Calculated properties

crystal, system, method, remark, result
(101) face of α-cristobalite (SiO2) bearing 4.9 silicon–hydrogen bonds per square nanometer, "reaction Si-H* + Hf(NEtMe)4 → Si-NEtMe* + HfH(NEtMe)3 (Hf(NEtMe)4 = tetrakis(ethylmethylamido)hafnium), in-plane cell area 1.63 nm²", rev-vdW-DF2//r2SCAN+rVV10, not checked against measurements, reaction energy (from the separated reactants to the adsorbed products) 0.03 eV; reaction energy (from the separated reactants to the separated products) 0.17 eV; desorption energy of the gaseous product 0.13 eV
bare Ru(10-10) slab, "tetrakis(dimethylamido)hafnium adsorbed on a full inhibitor layer of aniline (bound by aniline → C6H6N* + ½ H2; 3.3 per nm²), less one molecule per cell,, in-plane cell area 0.92 nm²", r2SCAN+rVV10, not checked against measurements; crowded by its periodic images; r2SCAN+rVV10's magnetism here may be an artefact, molecular adsorption energy (negative if bound) -1.34 eV
"bare Mo(110) versus hydroxylated monoclinic HfO2(-111), with 2.3 terminal OH and 2.3 bridging OH per nm²", "initial uptake of MoF6 with no inhibitor, precursor pressure of 10 Pa", transition-state theory on rev-vdW-DF2//r2SCAN+rVV10 (no better than guessing on published processes), "this method missed its lab check on sticking probabilities; first steps on ideal surfaces, not a film's selectivity; the reference surface relaxed to a lower form; this approach missed its lab check on selectivity; uptake on Mo(110) may be too high; uptake on crystalline HfO2 may be too high", log10 of the uptake rate on Mo(110) over that on crystalline HfO2 (250 °C) 0.0; log10 of the uptake rate on Mo(110) over that on crystalline HfO2 (400 °C) 0.0; log10 of the uptake rate on Mo(110) over that on crystalline HfO2 (550 °C) 0.0
a-Al2O3 (7.2 OH/nm²), "reaction O-[C3H9Si]* + InCp → O-In* + [C3H9Si]C5H5 (InCp = (cyclopentadienyl)indium) at a full inhibitor layer of (dimethylamino)trimethylsilane (bound by SiMe3(NMe2) + H* → SiC3H9* + C2H7N; 2.7 per nm²), in-plane cell area 1.11 nm²", rev-vdW-DF2//r2SCAN+rVV10, not checked against measurements; an unconfirmed saddle; one patch of a glass that a learned potential made; the slab has a lower form, transition-state energy (relative to the separated reactants) 1.90 eV; activation barrier (from the adsorbed state) 2.36 eV
bare Cu(111) slab, "reaction TiBr4 → TiBr3* + Br* at a full inhibitor layer of butanethiol (bound by BuSH → C4H9S* + ½ H2; 6.1 per nm²), in-plane cell area 1.48 nm²", optB88-vdW//r2SCAN+rVV10, "not checked against measurements; an inhibitor lifts off the surface, over an unknown barrier; includes a rearrangement of the surface; the inhibitors move aside, over an unknown barrier; the top may be a constrained point on the way into the layer", "transition-state energy (relative to the separated reactants) 1.72 eV; shift of the transition-state energy by the inhibitor (inhibited less uninhibited surface, each at its best site) 2.93 eV"
amorphous HfO2 with 6.7 OH/nm² after Ru(chd)(CO)3 → Ru(chd)(CO)2* + CO, "reaction Ru(chd)(CO)2* + H2 → Ru(chd)(CO)2(H2) (which leaves the surface), 1.19 nm² slab cell, gas phase at 10 Pa", transition-state theory on HSE06-D3(BJ)//r2SCAN+rVV10, not checked against measurements; one patch of a glass that a learned potential made, Arrhenius activation energy of the reaction from the adsorbed state (250 °C) 0.51 eV; log10 of the rate constant of the reaction from the adsorbed state in s⁻¹ (250 °C) 7.3; log10 of the reverse rate constant in s⁻¹ (250 °C) 8.2; Arrhenius activation energy of desorption of the gaseous product (250 °C) 1.00 eV; log10 of the rate constant of desorption of the gaseous product in s⁻¹ (250 °C) 8.1; log10 of the reaction probability per collision (250 °C) -5.8
bare Ta(110) slab, "reaction Ru(EtCp)2 → Ru(EtCp)* + EtCp* (Ru(EtCp)2 = bis(ethylcyclopentadienyl)ruthenium), 1.23 nm² slab cell, gas phase at 10 Pa", transition-state theory on optB88-vdW//r2SCAN+rVV10, r2SCAN+rVV10 missed its lab check on sticking probabilities; a higher saddle may lie on the way; the adsorbed molecule has a nearly broken bond, Arrhenius activation energy of the reaction from the adsorbed state (250 °C) 0.62 eV; log10 of the rate constant of the reaction from the adsorbed state in s⁻¹ (250 °C) 7.9
"hydroxylated hexagonal La2O3(0001), with 10.0 OH per nm²", "reaction [C4H9S]* + MoO2Cl2 → Cl* + [C4H9S]MoO2Cl at a full inhibitor layer of butanethiol (bound by BuSH + OH* → C4H9S* + H2O; 5.8 per nm²), 1.20 nm² cell, gas at 10 Pa", transition-state theory on optB88-vdW//r2SCAN+rVV10, "not checked against measurements; from a constrained structure, not a true saddle; in the adsorbed product the ligand only bridges to the surface; other bonds change too; the constraint may raise the top; the slab has a lower form; the surface has many forms, and lower ones may exist; with estimated vibrations", log10 of the reverse rate constant in s⁻¹ (400 °C) 9.9
bare Mo(110) slab, "reaction [C4H9S]* + Si(NCO)4 → NCO* + [C4H9S]Si(NCO)3 at a full inhibitor layer of butanethiol (bound by BuSH → C4H9S* + ½ H2; 5.9 per nm²), in-plane cell area 1.54 nm²", r2SCAN+rVV10, not checked against measurements; the top may be a constrained point on the way into the layer, transition-state energy (relative to the separated reactants) 1.89 eV
"4H-SiC(0001), with one H on each top Si atom", "reaction Si-H* + MoF6 → Si-F* + MoHF5, 0.98 nm² cell, gas at 10 Pa", transition-state theory on rev-vdW-DF2//r2SCAN+rVV10, this method missed its lab check on sticking probabilities; an electron probably moves on adsorption; on the hexagonally stacked one of this polytype's two terraces, Arrhenius activation energy of the reaction from the adsorbed state (250 °C) 1.35 eV; log10 of the rate constant of the reaction from the adsorbed state in s⁻¹ (250 °C) -1.8
"amorphous MoO3 with 4.1 OH per nm² (a model of molybdenum's native oxide), carrying the product of O-H* + Ru(EtCp)2 → O-Ru(EtCp)* + EtCpH", "reaction Ru(EtCp)* + H2 → RuH* + EtCpH, 1.46 nm² cell", optB88-vdW//r2SCAN+rVV10, "not checked against measurements; from a constrained structure, not a true saddle; one patch of a glass that a learned potential made", transition-state energy (relative to the separated reactants) -0.03 eV
bare TiN(100) slab, "reaction [C4H10Si]H* + MoO2Cl2 → [C4H10Si]MoO2Cl* + HCl at a full inhibitor layer of butylsilane (bound by SiH3(nBu) → SiC4H11* + ½ H2; 5.6 per nm²), in-plane cell area 1.78 nm²", r2SCAN+rVV10, not checked against measurements; the reference layer relaxed to a lower form; the top may be a constrained point on the way into the layer, transition-state energy (relative to the separated reactants) 2.66 eV
"wurtzite CoO(0001) with 5.7 bridging OH per nm² (a model of cobalt's native oxide), carrying the product of MoOF4 → MoOF3* + F*", "reaction MoOF3* + H2 → MoHF3(OH)*, 1.40 nm² slab cell, gas phase at 10 Pa", transition-state theory on r2SCAN+rVV10, "not checked against measurements; the precursor's own reaction is doubtful; the product can fall back, so it assumes a further step that takes 1 s; with estimated vibrations", "log10 of the net rate per site in s⁻¹, ignoring competing reactions (150 °C) -20.7; log10 of the net rate per site in s⁻¹, ignoring competing reactions (250 °C) -18.8; log10 of the net rate per site in s⁻¹, ignoring competing reactions (350 °C) -17.5; log10 of the net rate per site in s⁻¹, ignoring competing reactions (450 °C) -16.6"
"disordered RuO2 layer on Ru(0001), with 3.8 OH per nm² (a model of ruthenium's native oxide)", "reaction HfCp2Cl2 → Hf(C5H5)Cl2* + C5H5* (with further changes of bonds; HfCp2Cl2 = dichlorobis(cyclopentadienyl)hafnium), 1.57 nm² cell", r2SCAN+rVV10, this method missed its lab check on barriers; a lower path may exist; one patch of a glass that a learned potential made; other bonds change too, transition-state energy (relative to the separated reactants) -0.51 eV
"CoSi2(111) (bare, Si-Co-Si termination)", "HfCl4 adsorbed on a full inhibitor layer of butanethiol (bound by BuSH → C4H9S* + H*; 3.6 per nm²), less one molecule per cell,, in-plane cell area 1.10 nm²", r2SCAN+rVV10, -, shortest distance from the molecule's Hf to an inhibitor's H 2.84 Å; height of the precursor's Hf above the undisturbed layer's top heavy atom -0.8 Å; net Bader charge of the adsorbed molecule -0.03 e
uncovered cubic TaN(100) in a distorted form, "reaction Mo(cht)(CO)3 → C10H7MoO3* + H* (by C-H scission, on the surface's metal atoms; Mo(cht)(CO)3 = tricarbonyl(cycloheptatriene)molybdenum), in-plane cell area 1.54 nm²", optB88-vdW//r2SCAN+rVV10, r2SCAN+rVV10 missed its lab check on barriers; a structure isn't fully relaxed; its electronic state is in doubt; the ideal slab's distortion is peculiar to this cell, transition-state energy (relative to the separated reactants) -2.43 eV
"β-Mo2N-type W2N(001), tetragonal, bare", "HfCl4 adsorbed, in-plane cell area 1.46 nm²", r2SCAN+rVV10, not checked against measurements; the slab has a lower form, molecular adsorption energy (negative if bound) -4.76 eV
bare W(110) slab, "reaction HfCp(NMe2)3 → C11H22HfN3* + H* (by C-H scission; HfCp(NMe2)3 = (cyclopentadienyl)tris(dimethylamido)hafnium) at a full inhibitor layer of benzenethiol (bound by PhSH → C6H5S* + ½ H2; 2.0 per nm²), less one molecule per cell,, 1.48 nm² slab cell, gas phase at 10 Pa", transition-state theory on r2SCAN+rVV10, not checked against measurements; with estimated vibrations, Arrhenius activation energy of the reaction from the adsorbed state (250 °C) 0.66 eV; log10 of the prefactor of the reaction from the adsorbed state in s⁻¹ (250 °C) 13.1; log10 of the rate constant of the reaction from the adsorbed state in s⁻¹ (250 °C) 6.7; log10 of the reverse rate constant in s⁻¹ (250 °C) -0.5; log10 of the reaction probability per collision (250 °C) 0.0
amorphous Ta2O5 with an OH density of 4.7 nm⁻² and an adsorbed O-Ru(cymene)(chd·H)* left by O-H* + Ru(cymene)(chd), "reaction Ru(cymene)(chd·H)* + H2 → RuH(cymene)(chd·H)* + H* (with that H on an atom that held the fragment), 1.27 nm² slab cell, gas phase at 10 Pa", transition-state theory on HSE06-D3(BJ)//r2SCAN+rVV10, not checked against measurements; a lower path may exist; one patch of a glass that a learned potential made; the slab has a lower form; with estimated vibrations, log10 of the rate constant of the reaction from the adsorbed state in s⁻¹ (250 °C) 1.9
2×1 reconstruction of Si(100) with one NH2 and one H coadsorbed on each dimer and NH2 at the same end of every dimer in a row, "reaction Si-H* + MoOCl4 → Si-MoOCl3* + HCl, 1.18 nm² slab cell, gas phase at 10 Pa", transition-state theory on rev-vdW-DF2//r2SCAN+rVV10, this method missed its lab check on sticking probabilities; an electron probably moves on adsorption; with estimated vibrations, "log10 of the net rate per site in s⁻¹, ignoring competing reactions (150 °C) 0.5; log10 of the net rate per site in s⁻¹, ignoring competing reactions (250 °C) 1.3; log10 of the net rate per site in s⁻¹, ignoring competing reactions (350 °C) 0.9; log10 of the net rate per site in s⁻¹, ignoring competing reactions (450 °C) 0.6"
"NH2/NH-terminated amorphous Si3N4 (4.3 NH2/nm², 4.3 NH/nm²)", "reaction Mo(CO)6 → MoC6O6(NH2)* (in which the surface's Si-N bond parts, with what it took from the surface in brackets) at a full inhibitor layer of octylphosphonic acid (bound by OctPO3H2 + NH2* → PC8H18O3* + NH3; 4.3 per nm²), 1.16 nm² slab cell, gas phase at 10 Pa", transition-state theory on HSE06-D3(BJ)//r2SCAN+rVV10, "not checked against measurements; from a constrained structure, not a true saddle; its edge-sharing tetrahedra may be unusually reactive; one patch of a glass that a learned potential made; other bonds change too; the final products' energy is unknown; the slab has a lower form; with estimated vibrations", "log10 of the net rate per site in s⁻¹, ignoring competing reactions (150 °C) -94.7; log10 of the net rate per site in s⁻¹, ignoring competing reactions (250 °C) -76.7; log10 of the net rate per site in s⁻¹, ignoring competing reactions (350 °C) -64.4"
bare Pt(111) slab, "reaction MoCl5 → MoCl4* + Cl* at a full inhibitor layer of butanal (bound by butanal → C4H7O* + ½ H2; 5.4 per nm²), 1.67 nm² slab cell, gas phase at 10 Pa", transition-state theory on optB88-vdW//r2SCAN+rVV10, "not checked against measurements; a product has no bond to the surface, and might desorb; the inhibitors move aside, over an unknown barrier; the reference layer relaxed to a lower form; with estimated vibrations", log10 of the reverse rate constant in s⁻¹ (400 °C) 4.7
a-WO3 with 4.1 OH/nm² (W native oxide model), "reaction Si(nPr)(OMe)3 → Si(nPr)(OMe)2* + OMe* (Si(nPr)(OMe)3 = trimethoxy(propyl)silane), 1.46 nm² slab cell, gas phase at 10 Pa", transition-state theory on optB88-vdW//r2SCAN+rVV10, "r2SCAN+rVV10 missed its lab check on sticking probabilities; a higher saddle may lie on the way; an unconfirmed saddle; from a constrained structure, not a true saddle; one patch of a glass that a learned potential made; the product can fall back, so it assumes a further step that takes 1 s; with estimated vibrations", "log10 of the net rate per site in s⁻¹, ignoring competing reactions (150 °C) -2.1; log10 of the net rate per site in s⁻¹, ignoring competing reactions (250 °C) -4.9; log10 of the net rate per site in s⁻¹, ignoring competing reactions (350 °C) -7.1; log10 of the net rate per site in s⁻¹, ignoring competing reactions (450 °C) -8.6"
bare Ru(0001) relative to amorphous HfO2 carrying F at 6.7 nm⁻², "initial uptake of tricarbonyl(2,3-dimethylbutadiene)ruthenium with no inhibitor, precursor pressure of 10 Pa", transition-state theory on r2SCAN+rVV10 (no better than guessing on published processes), "this method missed its lab check on sticking probabilities; first steps on ideal surfaces, not a film's selectivity; one patch of a glass that a learned potential made; the slab has a lower form; this approach missed its lab check on selectivity; uptake on Ru(0001) may be too high", log10 of the uptake rate on Ru(0001) over that on fluorinated HfO2 (150 °C) 8.0; log10 of the uptake rate on Ru(0001) over that on fluorinated HfO2 (250 °C) 7.5; log10 of the uptake rate on Ru(0001) over that on fluorinated HfO2 (350 °C) 7.2
m-ZrO2(-111) hydroxylated with 4.5 bridging OH nm⁻², "reaction O-H* + MoCl5 → O-MoCl4* + HCl at a full inhibitor layer of trimethoxy(propyl)silane (bound by Si(nPr)(OMe)3 + H* → SiC5H13O2* + CH4O; 2.3 per nm²), less one molecule per cell,, 1.33 nm² slab cell, gas phase at 10 Pa", transition-state theory on r2SCAN+rVV10, not checked against measurements; other bonds change too; with estimated vibrations, log10 of the reverse rate constant in s⁻¹ (400 °C) 11.1; log10 of the reaction probability per collision (400 °C) 0.0